DFT (PBEsol) run on ordered InSe0.5S0.5 (Pmn2_1, No. 31), superlattice with 2/2 periodicity (remark: doubtful: it relaxed to a cell whose proportions differ from the given one's by over 8%) finished: onset of strong absorption (10 per μm) = 1.595 eV, reflectance at 589 nm = 42.05 %, refractive index at 589 nm = 4.380, extinction coefficient at 589 nm = 1.136, refractive index at 193 nm = 1.520, extinction coefficient at 193 nm = 2.262
SG4 run on KAlSb (C2/m) finished: hole mass (harmonic mean over directions) = 0.417 m_e